Calculations on the reaction Zr(NMe2)* + F* + Ga(NMe2)3(g) → Zr(NMe2)2* + GaF(NMe2)2(g) at a top Zr atom (originally bonded to 6 F; already out on the surface, 6.4 Å from its lattice site) on ZrO2(-111) (monoclinic, fluorinated surface, 18.0 F/nm²) (in a rebuilt form of the surface, 1.33 nm² cell) with HSE06-D3(BJ)//r²SCAN+rVV10 (remark: not checked against measurements; includes a rearrangement of the surface; the surface has many rebuilt forms, and lower ones may exist; the surface is metastable, as it has a lower form) yield a reaction energy of the ligand's uptake of 0.19 eV.